DFT results

r2SCAN run on Hf2FeIr (space group Fm-3m) finished: saturation magnetic polarisation J_s = 0.18 T, Fermi-level spin polarization = 67 %
r2SCAN+U run on CsTiVF6 (space group Imma) finished: saturation magnetic polarisation J_s = 0.31 T
r2SCAN run on CaYGa (space group Cmcm) finished: saturation magnetic polarisation J_s = 0.027 T, Fermi-level spin polarization = 50 %
r2SCAN run on La8CoPd2 (space group C2/m) finished: saturation magnetic polarisation J_s = 0.028 T, Fermi-level spin polarization = 13 %